Computed values

Within PBEsol, cubic AlFe4Ga3Ir4Mn4 in P-43m is found to have a mixing energy relative to FeIrMnGa and FeIrMnAl in the F-43m structure of -1.366 meV atom⁻¹, a Hill shear modulus of 71.84 GPa, an isotropic Young's modulus in the Voigt–Reuss–Hill (VRH) scheme of 191.6 GPa, a frequency of the highest optical mode at Γ in the computed cell of 344.5 cm⁻¹ and a Voigt-Reuss-Hill Poisson ratio ν_VRH of 0.333.